First-principles data

Mg$_{2}$Ir$_{2}$Zn$_{3}$ [C2/m, no. 12]
functional: r²SCAN
mean Bader basin volume (Mg): 5.5 Å³
mean Bader basin volume (Ir): 26.3 Å³
mean Bader basin volume (Zn): 13.0 Å³

TaNbC2 [R-3m]
functional: r²SCAN
mean Bader basin volume (Ta): 10.6 Å³
mean Bader basin volume (Nb): 10.9 Å³
mean Bader basin volume (C): 11.6 Å³

Ba3Zn2As4 [C2/m]
functional: r2SCAN+rVV10
mean Bader basin volume (Ba): 27.4 Å³
mean Bader basin volume (Zn): 16.4 Å³
mean Bader basin volume (As): 33.4 Å³

Rh$_{5}$Pt$_{6}$Zn [Immm, no. 71]
functional: r²SCAN
mean Bader basin volume (Rh): 13.7 Å³
mean Bader basin volume (Pt): 16.0 Å³
mean Bader basin volume (Zn): 9.8 Å³

Ce$_{2}$Rh$_{2}$Ga [P$\bar{1}$, no. 2]
functional: r²SCAN
mean Bader basin volume (Ce): 20.4 Å³
mean Bader basin volume (Rh): 21.5 Å³
mean Bader basin volume (Ga): 18.5 Å³

K$_{6}$SbO$_{5}$Br [F$\bar{4}$3m, no. 216]
functional: r2SCAN+rVV10
mean Bader basin volume (K): 22.8 Å³
mean Bader basin volume (Sb): 14.0 Å³
mean Bader basin volume (O): 21.2 Å³
mean Bader basin volume (Br): 56.9 Å³

BaIrIn$_{6}$ [P4/mmm, no. 123]
functional: r²SCAN
mean Bader basin volume (Ba): 29.0 Å³
mean Bader basin volume (Ir): 26.2 Å³
mean Bader basin volume (In): 25.8 Å³

δ-Y$_{2}$Si$_{2}$O$_{7}$ [Pnma, no. 62]
functional: r²SCAN
mean Bader basin volume (Y): 12.4 Å³
mean Bader basin volume (Si): 2.8 Å³
mean Bader basin volume (O): 15.7 Å³

CaRhGa4 [Pmma]
functional: r²SCAN
mean Bader basin volume (Ca): 13.8 Å³
mean Bader basin volume (Rh): 20.1 Å³
mean Bader basin volume (Ga): 18.6 Å³

V$_{3}$Ni$_{7}$ [C2/m, no. 12]
functional: r²SCAN
mean Bader basin volume (V): 9.5 Å³
mean Bader basin volume (Ni): 11.8 Å³

Y$_{4}$Ni$_{2}$InGe$_{4}$ [C2/m, no. 12]
functional: r²SCAN
mean Bader basin volume (Y): 15.9 Å³
mean Bader basin volume (Ni): 16.0 Å³
mean Bader basin volume (In): 28.6 Å³
mean Bader basin volume (Ge): 23.5 Å³

Sc$_{2}$MgGaC [P4/mmm, no. 123]
functional: r²SCAN
mean Bader basin volume (Sc): 11.8 Å³
mean Bader basin volume (Mg): 6.1 Å³
mean Bader basin volume (Ga): 36.9 Å³
mean Bader basin volume (C): 20.1 Å³

BaUSi$_{2}$O$_{8}$ [Cmcm, no. 63]
functional: r²SCAN
mean Bader basin volume (Ba): 25.8 Å³
mean Bader basin volume (U): 15.0 Å³
mean Bader basin volume (Si): 2.7 Å³
mean Bader basin volume (O): 16.6 Å³

Y$_{2}$Au$_{5}$Al$_{8}$Si$_{2}$ [Cmmm, no. 65]
functional: r²SCAN
mean Bader basin volume (Y): 16.2 Å³
mean Bader basin volume (Au): 36.3 Å³
mean Bader basin volume (Al): 7.7 Å³
mean Bader basin volume (Si): 21.1 Å³

Mg$_{3}$Ni$_{6}$Si$_{2}$ [Im$\bar{3}$m, no. 229]
functional: r²SCAN
mean Bader basin volume (Mg): 6.9 Å³
mean Bader basin volume (Ni): 15.3 Å³
mean Bader basin volume (Si): 17.0 Å³

CaAgAu$_{2}$ [P4/mmm, no. 123]
functional: r²SCAN
mean Bader basin volume (Ca): 12.8 Å³
mean Bader basin volume (Ag): 17.7 Å³
mean Bader basin volume (Au): 25.4 Å³

ZrNb$_{2}$Rh$_{5}$ [Pbam, no. 55]
functional: r²SCAN
mean Bader basin volume (Zr): 12.4 Å³
mean Bader basin volume (Nb): 13.2 Å³
mean Bader basin volume (Rh): 17.4 Å³

V$_{12}$MoGe$_{3}$ [Pmmm, no. 47]
functional: r²SCAN
mean Bader basin volume (V): 11.7 Å³
mean Bader basin volume (Mo): 19.7 Å³
mean Bader basin volume (Ge): 18.4 Å³

La$_{4}$MnSi$_{3}$O$_{13}$ [P6$_{3}$, no. 173]
functional: r2SCAN+U
mean Bader basin volume (La): 18.1 Å³
mean Bader basin volume (Mn): 10.9 Å³
mean Bader basin volume (Si): 2.8 Å³
mean Bader basin volume (O): 14.5 Å³

Al$_{10}$Si$_{2}$O$_{19}$ [Pm, no. 6]
functional: r²SCAN
mean Bader basin volume (Al): 3.4 Å³
mean Bader basin volume (Si): 2.9 Å³
mean Bader basin volume (O): 15.5 Å³

Ba$_{2}$PdZn$_{3}$Sn$_{4}$ [P$\bar{4}$m2, no. 115]
functional: r²SCAN
mean Bader basin volume (Ba): 27.3 Å³
mean Bader basin volume (Pd): 24.1 Å³
mean Bader basin volume (Zn): 19.6 Å³
mean Bader basin volume (Sn): 28.9 Å³

Sb(N$_{3}$)$_{3}$ [P$\bar{1}$, no. 2]
functional: r2SCAN+rVV10
mean Bader basin volume (Sb): 19.6 Å³
mean Bader basin volume (N): 13.4 Å³

CsLaO$_{2}$ [P6$_{3}$/mmc, no. 194]
functional: r²SCAN
mean Bader basin volume (Cs): 31.6 Å³
mean Bader basin volume (La): 19.5 Å³
mean Bader basin volume (O): 16.7 Å³

K$_{2}$Li$_{2}$PuO$_{4}$ [C2/m, no. 12]
functional: r2SCAN+U
mean Bader basin volume (K): 19.2 Å³
mean Bader basin volume (Li): 2.9 Å³
mean Bader basin volume (Pu): 16.1 Å³
mean Bader basin volume (O): 16.9 Å³